Relaxed structures from a DFT study of these cases:
- a 2-atom Nb cluster on α-cristobalite SiO2(101) with 2.4 OSiMe3 and 2.4 OH per nm²
- a single Nb adatom on α-cristobalite SiO2(101) with 2.4 OSiMe3 and 2.4 OH per nm²
- a 3-atom Nb cluster on α-cristobalite SiO2(101) with 2.4 OSiMe3 and 2.4 OH per nm²
- a 4-atom Nb cluster on α-cristobalite SiO2(101) with 2.4 OSiMe3 and 2.4 OH per nm²
- a 5-atom Nb cluster on α-cristobalite SiO2(101) with 2.4 OSiMe3 and 2.4 OH per nm²
- a 6-atom Nb cluster on α-cristobalite SiO2(101) with 2.4 OSiMe3 and 2.4 OH per nm²

They can include metastable forms and reference structures, such as a clean host or a free molecule. Learned potentials proposed many of the starting structures, and made any amorphous part.

A slab (C12H48Nb5O64Si36, net moment 1 μB), relaxed in r2SCAN+rVV10 with the first 40 atoms held:
165
Lattice="12.8567 0 0 -2.0524 12.6918 0 0 0 30.6" pbc="T T F"
H 7.08 2.814 2
H 3.353 5.987 2
H -0.375 9.16 2
H 8.755 12.333 2
H 1.73 0.184 2.474
H 10.859 3.357 2.474
H 7.132 6.53 2.474
H 3.405 9.703 2.474
O 5.86 1.102 3.332
O 2.133 4.275 3.332
O 11.262 7.448 3.332
O 7.535 10.621 3.332
Si 6.589 2.542 3.355
Si 2.862 5.715 3.355
Si -0.866 8.888 3.355
Si 8.264 12.061 3.355
Si 2.254 0.294 3.843
O 9.266 0.518 3.774
Si 11.383 3.467 3.843
O 5.539 3.691 3.774
Si 7.656 6.64 3.843
O 1.812 6.864 3.774
Si 3.929 9.813 3.843
O 10.942 10.037 3.774
O 0 2.816 3.898
O 9.129 5.989 3.898
O 5.402 9.162 3.898
O 1.675 12.335 3.898
Si 5.232 0.017 4.345
O 2.383 1.84 4.29
Si 1.505 3.19 4.345
O 11.512 5.013 4.29
Si 10.634 6.363 4.345
O 7.785 8.186 4.29
Si 6.907 9.536 4.345
O 4.058 11.358 4.29
O 7.806 2.577 4.414
O 4.078 5.75 4.414
O 0.351 8.923 4.414
O 9.48 12.096 4.414
Si 9.104 1.722 4.837
Si 5.376 4.892 4.846
Si 1.649 8.069 4.837
O 10.41 2.672 4.866
O 6.681 5.845 4.866
O 2.957 9.017 4.865
Si 10.778 11.236 4.854
O -0.774 12.191 4.865
O 5.276 0.623 5.843
O 1.511 3.804 5.85
O 10.678 7.002 5.826
O 6.94 10.153 5.845
O 8.889 1.127 6.316
O 5.177 4.297 6.333
O 1.432 7.477 6.316
O 10.589 10.644 6.346
O 9.594 5.079 7.221
Si 4.826 0.194 7.334
O 0.481 1.893 7.308
Si 10.242 6.559 7.312
O 5.857 8.241 7.256
Si 6.498 9.721 7.338
O 2.102 11.418 7.263
Si 1.11 3.38 7.359
O 11.09 0.583 7.683
O 7.369 3.761 7.726
O 3.634 6.922 7.675
Si 9.594 1.173 7.764
Si 5.864 4.335 7.795
Si 2.14 7.52 7.762
O -0.119 10.094 7.809
Si -1.625 10.676 7.832
O 3.733 1.248 7.879
O 9.131 7.584 7.876
O 5.393 10.745 7.923
O 0.005 4.381 7.99
O 6.096 0.241 8.329
Si 12.551 0.89 8.31
O 9.68 2.685 8.34
O 2.406 3.453 8.319
Si 8.862 4.075 8.262
O 11.521 6.604 8.288
Si 5.103 7.23 8.272
O 2.223 9.028 8.346
O 7.753 9.762 8.349
Si 1.385 10.414 8.318
O 5.933 5.848 8.372
O -1.55 12.188 8.409
O 8.71 0.263 8.749
O 1.274 6.593 8.743
Si 3.634 2.54 8.841
O 4.993 3.414 8.788
O 10.327 9.765 8.81
Si 5.308 12.071 8.848
Si -0.095 5.743 8.864
Si 8.99 8.861 8.863
O 12.47 1.491 9.812
O 8.879 4.69 9.762
O 5.049 7.828 9.78
O 1.445 11.012 9.821
H 12.08 2.361 9.941
H 8.467 5.547 9.906
H 4.625 8.68 9.922
H 0.837 11.709 10.081
H 0.036 8.498 10.232
O 8.726 8.313 10.346
O 3.386 2.048 10.352
O -0.307 5.439 10.429
O 5.145 11.672 10.399
H 7.584 2.131 10.69
H 11.233 8.274 10.779
H 5.912 1.663 11.002
C -0.581 8.209 11.086
H 9.893 0.292 11.315
H 4.006 4.982 11.268
H 2.35 6.741 11.286
C 6.924 1.642 11.411
H 0.942 3.723 11.388
H 6.439 9.879 11.422
H 7.031 6.02 11.668
Si -0.084 6.523 11.693
Si 3.166 2.724 11.848
H 5.31 3.922 11.796
Si 5.442 12.597 11.755
Si 8.18 8.174 11.899
H -0.4 8.961 11.867
C 4.275 4.209 11.992
H 0.824 2.092 12.064
C 1.367 3.041 12.124
H 8.72 5.719 12.114
H 5.741 8.43 12.143
C 1.715 6.612 12.166
C 6.597 9.104 12.173
C 7.255 12.634 12.17
H 6.944 2.246 12.323
C 7.869 6.381 12.273
H 7.658 11.671 12.481
H 9.717 9.927 12.64
H 2.059 5.74 12.719
H 3.144 0.488 12.767
H 1.885 7.492 12.803
H 3.401 11.691 12.818
H 10.695 5.843 12.867
H 9.481 0.646 12.99
H 4.228 4.659 12.986
H 10.409 8.31 13.022
C 9.498 8.912 13.013
C 3.654 1.416 13.105
H 1.196 3.456 13.121
C 11.756 5.891 13.112
C 4.449 11.815 13.135
H 4.725 1.248 13.184
H 6.621 9.58 13.156
H 7.564 6.284 13.32
H -0.782 4.883 13.391
H 4.851 10.826 13.374
H -0.983 6.535 13.989
H 9.106 8.996 14.033
H 4.502 12.449 14.029
H 3.26 1.775 14.072
Nb -1.326 10.435 14.327
Nb 1.003 9.526 14.648
Nb 0.675 12.257 14.779
Nb -1.769 12.53 14.767
Nb 2.626 10.918 15.131

A slab (C12H48Nb5O64Si36, net moment 1 μB), relaxed in r2SCAN+rVV10 with the first 40 atoms held:
165
Lattice="12.8567 0 0 -2.0524 12.6918 0 0 0 30.6" pbc="T T F"
H 7.08 2.814 2
H 3.353 5.987 2
H -0.375 9.16 2
H 8.755 12.333 2
H 1.73 0.184 2.474
H 10.859 3.357 2.474
H 7.132 6.53 2.474
H 3.405 9.703 2.474
O 5.86 1.102 3.332
O 2.133 4.275 3.332
O 11.262 7.448 3.332
O 7.535 10.621 3.332
Si 6.589 2.542 3.355
Si 2.862 5.715 3.355
Si -0.866 8.888 3.355
Si 8.264 12.061 3.355
Si 2.254 0.294 3.843
O 9.266 0.518 3.774
Si 11.383 3.467 3.843
O 5.539 3.691 3.774
Si 7.656 6.64 3.843
O 1.812 6.864 3.774
Si 3.929 9.813 3.843
O 10.942 10.037 3.774
O 0 2.816 3.898
O 9.129 5.989 3.898
O 5.402 9.162 3.898
O 1.675 12.335 3.898
Si 5.232 0.017 4.345
O 2.383 1.84 4.29
Si 1.505 3.19 4.345
O 11.512 5.013 4.29
Si 10.634 6.363 4.345
O 7.785 8.186 4.29
Si 6.907 9.536 4.345
O 4.058 11.358 4.29
O 7.806 2.577 4.414
O 4.078 5.75 4.414
O 0.351 8.923 4.414
O 9.48 12.096 4.414
Si 1.649 8.073 4.831
Si 10.775 11.236 4.845
Si 9.105 1.717 4.852
O 10.407 2.675 4.868
Si 5.373 4.891 4.852
O 6.684 5.838 4.867
O 2.96 9.015 4.865
O -0.774 12.188 4.866
O 5.313 0.643 5.835
O 10.698 6.976 5.838
O 6.998 10.15 5.837
O 1.462 3.793 5.857
O 8.916 1.128 6.343
O 5.143 4.32 6.347
O 1.406 7.508 6.314
O 10.549 10.62 6.318
O 2.007 11.465 7.14
O 5.891 8.22 7.212
Si 4.787 0.21 7.298
O 9.576 5.095 7.276
Si 10.236 6.577 7.327
Si 6.509 9.71 7.308
O 0.359 1.959 7.379
Si 1.041 3.42 7.381
O 3.61 6.993 7.642
Si 2.125 7.601 7.75
O -0.153 10.061 7.748
Si 9.526 1.147 7.843
O 3.707 1.289 7.811
O 7.301 3.824 7.758
Si 5.782 4.369 7.831
O 9.109 7.618 7.83
Si -1.641 10.691 7.787
O 5.362 10.737 7.788
O 11.029 0.58 7.876
O 0 4.49 8.016
Si 1.334 10.471 8.229
O 2.361 3.483 8.311
Si 8.798 4.091 8.266
Si 5.074 7.287 8.257
O 2.217 9.118 8.321
O -1.519 12.212 8.304
O 5.994 0.155 8.372
Si 12.532 0.898 8.407
O 9.556 2.676 8.408
O 5.836 5.873 8.426
O 11.469 6.649 8.362
O 7.717 9.764 8.381
O 8.59 0.227 8.775
Si 3.566 2.543 8.821
O 4.928 3.423 8.819
O 1.25 6.716 8.755
Si 8.992 8.876 8.842
O 10.31 9.808 8.79
Si 5.229 11.975 8.824
Si -0.094 5.837 8.905
O 4.993 7.972 9.722
O 1.353 11.161 9.701
O 8.845 4.675 9.807
H 4.69 8.885 9.791
H 0.904 12.007 9.813
O 12.62 1.404 9.922
H 8.657 5.601 10.009
O 3.252 1.959 10.283
O 8.807 8.284 10.328
O 5.064 11.33 10.29
H 0.221 8.79 10.42
H 11.865 1.782 10.479
O -0.218 5.621 10.501
H 11.431 8.375 10.888
H 5.263 1.017 10.979
H 2.61 7.051 11.051
H 8.606 11.288 11.078
C -0.391 8.39 11.231
H 6.953 1.467 11.321
H 1.057 3.869 11.263
Nb 9.715 3.143 11.434
H 10.216 10.704 11.487
H 6.117 9.327 11.566
C 6.093 0.874 11.666
H 4.16 4.546 11.669
Si 0.226 6.7 11.704
H 2.448 10.567 11.744
C 9.169 10.681 11.801
Si 4.588 11.814 11.815
Si 2.992 2.395 11.863
Si 8.544 8.912 11.852
H 0.587 2.283 11.987
C 1.291 3.136 12.035
C 2.067 6.759 11.951
H 6.451 7.681 12.075
H -0.311 9.093 12.066
H 5.284 3.327 12.24
C 6.739 8.724 12.225
C 4.257 3.68 12.33
H 2.462 5.804 12.296
H 3.764 9.581 12.4
C 3.324 10.582 12.394
H 2.09 0.241 12.545
H 6.937 11.426 12.509
H 5.824 1.272 12.646
Nb 10.257 0.886 12.657
H 2.29 7.5 12.725
H 9.123 11.139 12.803
H 3.832 0.236 12.852
C 2.935 0.848 12.888
Nb 11.639 3.421 12.915
H 1.266 3.585 13.039
H 9.306 6.855 12.977
C 6.044 11.826 12.992
C 9.481 7.928 13.109
H 10.553 8.108 13.075
H 11.276 5.777 13.196
C -0.525 6.079 13.303
H 6.52 8.992 13.261
H 8.259 0.183 13.356
H 4.103 4.032 13.354
H 3 10.801 13.415
H 0.062 5.268 13.764
H 2.729 1.101 13.932
H 5.888 11.228 13.891
Nb 9.241 2.827 13.962
H -0.515 6.864 14.064
H 9.13 8.195 14.11
Nb 11.384 1.684 14.681

A slab (C12H48Nb5O64Si36, net moment 1 μB), relaxed in r2SCAN+rVV10 with the first 40 atoms held:
165
Lattice="12.8567 0 0 -2.0524 12.6918 0 0 0 30.6" pbc="T T F"
H 7.08 2.814 2
H 3.353 5.987 2
H -0.375 9.16 2
H 8.755 12.333 2
H 1.73 0.184 2.474
H 10.859 3.357 2.474
H 7.132 6.53 2.474
H 3.405 9.703 2.474
O 5.86 1.102 3.332
O 2.133 4.275 3.332
O 11.262 7.448 3.332
O 7.535 10.621 3.332
Si 6.589 2.542 3.355
Si 2.862 5.715 3.355
Si -0.866 8.888 3.355
Si 8.264 12.061 3.355
Si 2.254 0.294 3.843
O 9.266 0.518 3.774
Si 11.383 3.467 3.843
O 5.539 3.691 3.774
Si 7.656 6.64 3.843
O 1.812 6.864 3.774
Si 3.929 9.813 3.843
O 10.942 10.037 3.774
O 0 2.816 3.898
O 9.129 5.989 3.898
O 5.402 9.162 3.898
O 1.675 12.335 3.898
Si 5.232 0.017 4.345
O 2.383 1.84 4.29
Si 1.505 3.19 4.345
O 11.512 5.013 4.29
Si 10.634 6.363 4.345
O 7.785 8.186 4.29
Si 6.907 9.536 4.345
O 4.058 11.358 4.29
O 7.806 2.577 4.414
O 4.078 5.75 4.414
O 0.351 8.923 4.414
O 9.48 12.096 4.414
Si 9.096 1.725 4.826
Si 5.376 4.893 4.842
Si 1.649 8.067 4.842
Si 10.784 11.238 4.849
O 10.412 2.662 4.865
O 6.683 5.842 4.864
O 2.958 9.011 4.862
O -0.778 12.202 4.863
O 5.267 0.618 5.846
O 10.689 6.971 5.846
O 1.557 3.767 5.873
O 6.939 10.142 5.853
O 8.79 1.147 6.296
O 5.178 4.283 6.321
O 1.429 7.458 6.315
O 10.637 10.642 6.338
O 9.8 4.902 7.187
O 5.996 8.116 7.217
Si 4.976 0.077 7.345
O 11.121 0.715 7.341
O 0.675 1.757 7.289
Si 10.358 6.416 7.327
Si 6.601 9.607 7.345
O 2.333 11.275 7.266
Si 1.258 3.27 7.384
O 7.453 3.804 7.601
O 3.694 6.937 7.577
Si 9.596 1.12 7.679
Si 2.179 7.47 7.744
Si 5.923 4.282 7.751
O -0.011 10.265 7.812
Si -1.573 10.599 7.823
O 3.869 1.036 8.043
O 9.19 7.303 8.01
Si 12.502 0.869 8.136
O 0.136 4.196 8.096
O 5.501 10.547 8.07
O 6.334 0.17 8.216
Si 8.925 4.016 8.226
Si 5.149 7.178 8.233
O 2.567 3.29 8.331
O 11.673 6.459 8.26
O 7.925 9.613 8.265
O 9.626 2.568 8.409
O 5.912 5.763 8.402
O 2.177 8.931 8.406
Si 1.508 10.419 8.397
O -1.832 12.088 8.483
O 8.935 0.033 8.649
O 10.502 9.467 8.649
O 5.162 3.241 8.715
O 1.418 6.428 8.709
Si 3.8 2.399 8.89
Si 0.042 5.613 8.89
Si 9.108 8.69 8.858
Si 5.461 11.965 8.857
O 12.236 1.488 9.645
H 11.729 2.306 9.738
O 8.922 4.68 9.704
O 5.079 7.823 9.719
H 8.594 5.581 9.787
H 4.682 8.696 9.812
O 1.639 11.091 9.82
H 7.873 2.098 10.311
H 3.432 5.208 10.289
H 0.163 8.352 10.272
O 8.855 8.309 10.39
O 5.267 11.749 10.431
O 3.636 2.032 10.485
O -0.161 5.362 10.468
H 5.098 4.758 10.698
H -1.651 10.555 10.759
H 6.213 1.908 10.878
H 11.409 8.369 10.969
Nb -1.706 12.372 10.951
C 4.078 4.818 11.079
Nb 0.814 12.425 11.118
H 10.077 0.298 11.166
C 7.259 1.812 11.168
C -0.407 8.13 11.179
H 6.581 9.962 11.333
H 6.946 6.115 11.495
Si 7.685 0.081 11.707
H 1.166 3.863 11.7
H 1.35 2.145 11.815
Si 3.562 3.171 11.77
Si -0.07 6.402 11.778
H 2.343 6.926 11.83
H 4.086 5.548 11.89
Si 8.204 8.173 11.908
H 0.03 8.803 11.947
H 7.464 2.535 11.96
H 5.772 8.569 12.04
C 9.51 0.034 12.064
H 8.555 5.67 12.085
C 6.664 9.193 12.1
C 1.755 3.112 12.23
C 7.745 6.391 12.191
H 7.827 11.76 12.408
C 1.615 6.545 12.549
H 10.564 5.699 12.608
Nb -1.115 10.696 12.619
H 9.767 0.769 12.832
H 3.539 12.227 12.844
H 2.007 5.638 13.005
C 11.574 5.736 13.016
H 10.46 8.355 13.011
H 9.525 9.907 12.994
H 5.602 3.448 13.113
C 9.472 8.809 13.13
H 6.665 9.693 13.072
C 4.603 12.184 13.132
H 5.051 1.756 13.188
C 4.727 2.794 13.169
H 7.336 6.285 13.2
Nb 1.247 0.592 13.295
H 1.553 3.219 13.301
H 11.855 4.716 13.293
H 1.519 7.301 13.336
H 4.83 11.148 13.388
Nb 0.973 11.8 13.607
H 11.556 6.335 13.929
H 6.791 0.108 14.024
H 4.218 2.981 14.118
H 9.153 8.632 14.159

A slab (C12H48Nb5O64Si36, net moment 1 μB), relaxed in r2SCAN+rVV10 with the first 40 atoms held:
165
Lattice="12.8567 0 0 -2.0524 12.6918 0 0 0 30.6" pbc="T T F"
H 7.08 2.814 2
H 3.353 5.987 2
H -0.375 9.16 2
H 8.755 12.333 2
H 1.73 0.184 2.474
H 10.859 3.357 2.474
H 7.132 6.53 2.474
H 3.405 9.703 2.474
O 5.86 1.102 3.332
O 2.133 4.275 3.332
O 11.262 7.448 3.332
O 7.535 10.621 3.332
Si 6.589 2.542 3.355
Si 2.862 5.715 3.355
Si -0.866 8.888 3.355
Si 8.264 12.061 3.355
Si 2.254 0.294 3.843
O 9.266 0.518 3.774
Si 11.383 3.467 3.843
O 5.539 3.691 3.774
Si 7.656 6.64 3.843
O 1.812 6.864 3.774
Si 3.929 9.813 3.843
O 10.942 10.037 3.774
O 0 2.816 3.898
O 9.129 5.989 3.898
O 5.402 9.162 3.898
O 1.675 12.335 3.898
Si 5.232 0.017 4.345
O 2.383 1.84 4.29
Si 1.505 3.19 4.345
O 11.512 5.013 4.29
Si 10.634 6.363 4.345
O 7.785 8.186 4.29
Si 6.907 9.536 4.345
O 4.058 11.358 4.29
O 7.806 2.577 4.414
O 4.078 5.75 4.414
O 0.351 8.923 4.414
O 9.48 12.096 4.414
Si 9.096 1.719 4.827
Si 5.376 4.892 4.844
Si 1.647 8.065 4.841
Si 10.778 11.236 4.85
O 10.405 2.668 4.867
O 6.681 5.847 4.864
O 2.956 9.013 4.865
O -0.772 12.186 4.868
O 5.259 0.627 5.847
O 1.608 3.824 5.834
O 10.7 6.994 5.838
O 6.926 10.174 5.838
O 8.814 1.072 6.268
O 5.198 4.288 6.329
O 1.409 7.474 6.321
O 10.614 10.633 6.355
O 0.621 1.834 7.15
O 5.995 8.193 7.247
Si 1.223 3.325 7.325
O 9.685 5.103 7.284
Si 6.571 9.698 7.341
O 2.251 11.35 7.271
Si 4.928 0.147 7.357
O 11.142 0.582 7.363
Si 10.363 6.564 7.361
O 3.684 6.978 7.545
Si 9.644 1.113 7.646
O 7.432 3.817 7.704
Si 2.169 7.497 7.743
Si 5.91 4.327 7.778
O -0.071 10.189 7.845
Si -1.583 10.72 7.82
O 0.122 4.326 7.944
O 3.832 1.127 8.031
O 9.339 7.636 7.996
O 5.458 10.643 8.042
Si 12.509 0.986 8.136
O 9.686 2.62 8.206
Si 8.94 4.042 8.243
Si 5.127 7.233 8.223
O 6.267 0.226 8.259
O 2.5 3.344 8.32
O 11.682 6.56 8.288
O 7.886 9.787 8.267
O 5.893 5.825 8.388
O 2.192 8.981 8.376
Si 1.464 10.427 8.352
O -1.628 12.237 8.432
O 8.894 0.137 8.68
O 5.107 3.332 8.759
O 1.407 6.504 8.754
Si 3.742 2.481 8.896
Si 0.036 5.65 8.86
Si 9.054 8.909 8.941
O 10.392 9.888 8.936
Si 5.437 12.047 8.858
O 12.189 1.792 9.452
O 9.016 4.672 9.734
O 5.004 7.878 9.705
H 4.631 8.762 9.772
O 1.598 11.157 9.775
H 3.057 5.299 10.344
O -0.16 5.271 10.416
O 8.689 8.488 10.433
O 5.262 11.797 10.436
O 3.539 2.154 10.484
H 8.648 4.147 10.45
H 0.892 11.145 10.493
H 8.55 1.936 10.623
H 6.783 2.164 10.569
H -0.268 8.328 10.556
H 4.769 4.986 10.671
H 6.926 6.005 10.734
H 10.9 7.826 10.741
Nb 10.882 11.599 10.751
C 3.769 4.964 11.103
C 7.621 1.85 11.198
C -0.992 7.87 11.238
Nb -0.186 1.875 11.406
H 6.365 9.974 11.431
Nb 1.888 0.649 11.652
C 7.309 6.264 11.72
Si 7.499 0.074 11.777
Si 3.372 3.28 11.782
Si -0.389 6.202 11.786
Si 7.883 8.034 11.824
H 3.753 5.696 11.912
H 7.846 12.198 11.92
H 1.063 3.812 11.997
H 8.11 5.573 11.986
H 5.48 8.56 11.995
H 7.693 2.526 12.055
H 1.894 7.089 12.119
H -1.106 8.545 12.098
C 6.402 9.128 12.116
H 10.312 5.13 12.295
C 1.665 2.978 12.395
H 6.501 6.131 12.444
H 10.313 10.736 12.373
H 3.054 12.545 12.357
H 5.623 2.781 12.729
C 1.182 6.529 12.73
C 7.064 12.421 12.67
C 11.262 5.24 12.822
Nb -0.576 11.156 12.803
C 4.005 12.359 12.867
Nb 10.122 12.634 12.918
H 11.644 4.235 13.033
C 4.602 2.835 13.105
H 1.675 5.639 13.117
H 6.426 9.517 13.136
H 4.039 11.292 13.104
H 9.4 0.642 13.209
H 12.036 1.861 13.238
H 9.922 7.569 13.174
C 9.023 8.173 13.286
H 6.998 11.59 13.371
H 1.617 3.054 13.485
H 9.326 9.203 13.479
H 4.357 1.886 13.586
H 0.916 7.159 13.585
H 6.066 0.223 13.806
H 11.069 5.717 13.785
H 4.568 3.61 13.877
H 8.485 7.802 14.165

A slab (C12H48Nb5O64Si36, net moment 1 μB), relaxed in r2SCAN+rVV10 with the first 40 atoms held:
165
Lattice="12.8567 0 0 -2.0524 12.6918 0 0 0 30.6" pbc="T T F"
H 7.08 2.814 2
H 3.353 5.987 2
H -0.375 9.16 2
H 8.755 12.333 2
H 1.73 0.184 2.474
H 10.859 3.357 2.474
H 7.132 6.53 2.474
H 3.405 9.703 2.474
O 5.86 1.102 3.332
O 2.133 4.275 3.332
O 11.262 7.448 3.332
O 7.535 10.621 3.332
Si 6.589 2.542 3.355
Si 2.862 5.715 3.355
Si -0.866 8.888 3.355
Si 8.264 12.061 3.355
Si 2.254 0.294 3.843
O 9.266 0.518 3.774
Si 11.383 3.467 3.843
O 5.539 3.691 3.774
Si 7.656 6.64 3.843
O 1.812 6.864 3.774
Si 3.929 9.813 3.843
O 10.942 10.037 3.774
O 0 2.816 3.898
O 9.129 5.989 3.898
O 5.402 9.162 3.898
O 1.675 12.335 3.898
Si 5.232 0.017 4.345
O 2.383 1.84 4.29
Si 1.505 3.19 4.345
O 11.512 5.013 4.29
Si 10.634 6.363 4.345
O 7.785 8.186 4.29
Si 6.907 9.536 4.345
O 4.058 11.358 4.29
O 7.806 2.577 4.414
O 4.078 5.75 4.414
O 0.351 8.923 4.414
O 9.48 12.096 4.414
Si 5.37 4.894 4.848
Si 1.648 8.071 4.827
Si 10.772 11.235 4.85
Si 9.107 1.713 4.857
O 10.399 2.685 4.864
O 6.685 5.835 4.866
O 2.955 9.022 4.868
O -0.77 12.177 4.862
O 1.523 3.823 5.836
O 10.723 6.967 5.839
O 7.016 10.18 5.822
O 5.248 0.62 5.863
O 8.931 1.105 6.338
O 5.099 4.357 6.348
O 1.43 7.487 6.312
O 10.546 10.583 6.311
O 5.858 8.223 7.097
Si 10.28 6.601 7.338
Si 6.481 9.702 7.257
O 1.903 11.6 7.34
Si 4.791 0.294 7.381
Si 1.174 3.493 7.381
O 9.688 5.092 7.36
O 0.529 2.051 7.525
O 7.337 3.926 7.557
O 11.181 0.745 7.702
O 3.631 6.989 7.68
Si 2.165 7.635 7.732
O 5.299 10.692 7.735
Si 9.631 1.112 7.811
Si 5.834 4.445 7.784
O 9.157 7.67 7.789
O -0.197 9.983 7.784
Si -1.651 10.738 7.777
O 0.116 4.626 7.941
O 3.81 1.413 7.997
O -1.396 12.283 8.137
Si 8.773 4.097 8.247
Si 5.113 7.327 8.221
O 2.271 9.176 8.227
O 2.512 3.684 8.277
Si 1.276 10.446 8.254
O 6.073 0.176 8.372
O 9.39 2.621 8.413
O 5.916 5.945 8.386
O 11.512 6.733 8.375
O 7.644 9.714 8.375
Si 12.54 1.097 8.646
O 8.738 0.053 8.684
O 1.277 6.852 8.811
Si 8.957 8.894 8.828
O 10.219 9.933 8.828
Si 5.287 11.941 8.761
Si 3.658 2.743 8.912
O 5.069 3.531 8.863
Si -0.037 5.932 8.886
H 12.042 3.508 9.002
O 11.821 2.678 9.451
O 5.092 8.06 9.669
H 4.913 9.006 9.724
O 8.699 4.618 9.79
O 1.194 11.043 9.802
H 8.625 5.559 9.977
O 5.187 11.301 10.244
O 8.813 8.26 10.29
Nb -0.728 12.539 10.264
O 3.312 2.412 10.438
H 0.826 10.396 10.432
O -0.188 5.577 10.455
Nb 10.157 2.345 10.816
H 1.2 8.552 10.792
H -0.572 8.481 10.89
Nb 10.05 11.454 10.946
H 5.381 0.865 11.033
H 2.915 6.718 11.025
Nb 10.07 0.05 11.116
Nb 12.433 1.456 11.285
H 2.604 5.02 11.341
C 0.359 8.241 11.415
H 6.976 1.365 11.603
H 2.748 10.237 11.606
C 2.39 6.031 11.692
Si 0.558 6.398 11.71
C 6.133 0.69 11.802
H 6.454 9.106 11.845
Si 4.748 11.663 11.81
H 1.618 12.436 11.817
H 0.784 3.391 11.853
H 10.126 6.006 11.853
Si 8.675 8.055 11.927
Si 3.015 2.179 12.04
H 8.434 5.593 12.133
H 6.321 7.373 12.077
H 10.77 9.377 12.247
H 0.383 8.81 12.349
C 3.566 10.321 12.322
H -0.154 12.579 12.307
C 2.942 0.335 12.37
C 9.211 6.327 12.358
C 6.885 8.259 12.378
H 4.074 9.354 12.364
H 5.296 3.115 12.479
C 1.384 2.903 12.64
H 2.825 6.142 12.688
C 9.791 9.311 12.746
H 5.719 0.95 12.775
H 9.344 10.33 12.81
H 6.953 10.899 12.84
C 4.333 3.11 12.987
C 6.209 11.685 12.977
H 6.722 12.67 13.009
H 4.017 4.147 13.111
H 0.781 2.122 13.151
H -0.737 4.904 13.218
C -0.276 5.893 13.296
H 3.137 10.517 13.308
H 3.138 0.153 13.433
H 1.541 3.679 13.391
H 9.396 6.255 13.433
H 6.744 8.411 13.451
H -1.063 6.602 13.559
H 10.006 9.049 13.786
H 4.478 2.693 13.987
H 5.818 11.566 13.995
H 0.439 5.878 14.123
